At the HSE06 hybrid DFT level, HfSi₂Zr in P2₁/m, monoclinic shows a calculated bandgap of 0.00 eV.
According to r2SCAN+U, O₂₄Sb₃V₇ in P1, triclinic has a calculated bandgap of 1.17 eV.
According to HSE06 hybrid DFT, LiCdZnF6 in P42nm has a calculated bandgap of 0.00 eV.
According to HSE06 hybrid DFT, Mg2SiSe4 in I-42m has a calculated bandgap of 3.77 eV.
At the HSE06 hybrid DFT level, C8H6Br2O4 in P21/c shows a calculated bandgap of 2.09 eV.
At the HSE06 hybrid DFT level, S₁₆Ti₉Zn in Pc, monoclinic shows a calculated bandgap of 0.68 eV.
According to r2SCAN meta-GGA, LuO₆Rb₃Sb₂ in P-3m1, trigonal has a calculated bandgap of 3.03 eV.
At the r2SCAN meta-GGA level, Al₂MnU in Cmcm, orthorhombic shows a calculated bandgap of 0.00 eV.
According to HSE06 hybrid DFT, Mn2HfTaO8 in Cmmm has a calculated bandgap of 0.00 eV.
At the HSE06 hybrid DFT level, CsPuSeF2 in Cmcm shows a calculated bandgap of 1.09 eV.
Experimentally, O3SnSr (Pnma) has an optical gap of 3.88 eV (298 K, direct allowed transition, undoped, UV-visible absorption). At the GW (G0W0@r2SCAN) level, cubic O₃SnSr in Pm-3m, cubic shows a calculated bandgap of 3.82 eV.
At the HSE06 hybrid DFT level, NASICON-type O₁₂P₃Ti₂Tl shows a calculated bandgap of 4.11 eV.
At the r2SCAN+rVV10 level, SbSe₂TeY₄ in P2/m, monoclinic shows a calculated bandgap of 0.00 eV.
At the GW (G0W0@r2SCAN) level, AgAl₅Se₈ in P-42m, tetragonal shows a calculated bandgap of 2.79 eV.
At the HSE06 hybrid DFT level, ZnNi2SbO6 in R3 shows a calculated bandgap of 1.29 eV.
At the HSE06 hybrid DFT level, MgPtGe in F-43m shows a calculated bandgap of 0.00 eV.